Simulation summary

| Formula | Space group | System | Method | Remark | Result |
|---|---|---|---|---|---|
| Ti2FeRu4RhB2 | No. 127 | - | r2SCAN | - | formation energy -0.56 eV/atom |
| Ni48B15S | No. 8 | ISPIN = 1 | r2SCAN | - | formation energy -0.23 eV/atom |
| CaCu3Ir4O12 | No. 204 | - | r2SCAN | - | formation energy -1.07 eV/atom |
| Sc4As3Se | R-3m | - | r2SCAN | - | shear modulus G 61 GPa; Young's modulus E 150 GPa |
| LiMnSiO4 (110) surface | No. 63 | - | r2SCAN | on (110), C next to Mn, H to O | r2SCAN dissociative adsorption energy of CH4 (adjacent fragments) 0.31 eV |
| AgInTeSe | No. 24 | neutral Se vacancy defect, μ_Se at the Se-rich limit | r2SCAN | - | E_f 2.20 eV |
| MnCoGa | P3m1 | - | r2SCAN | - | B0 132 GPa |
| LaRhCu | No. 74 | - | revTPSS | - | formation energy -0.44 eV/atom |
| YAl | Pm-3m | - | r2SCAN | - | volume per atom 23.3 Å³ per atom |
| MnTi5Nb18O36 | No. 143 | - | r2SCAN+U | - | volume per atom 13.2 Å³ per atom |
| RbMo3Te3 | P63/m | - | r2SCAN | - | net magnetic moment μ 0.00 μB/atom |
| BiRu2O6 | P-31m | - | r2SCAN | - | volume per atom 12.8 Å³ per atom |